Computed values

crystal  symmetry  theory  result
Y3MgIr3Zn2  Amm2  DFT-r2SCAN  interband ε2 (0.5 eV) 37; interband ε2 (0.75 eV) 41; interband ε2 (1 eV) 36; interband ε2 (1.25 eV) 40; interband ε2 (1.5 eV) 33; interband ε2 (2 eV) 22
lanthanum yttrium silicide LaY2Si4  Immm, #71  DFT-r2SCAN  elastic constant (C44) 63.2 GPa; elastic constant (C55) 53.5 GPa; elastic constant (C66) 91.8 GPa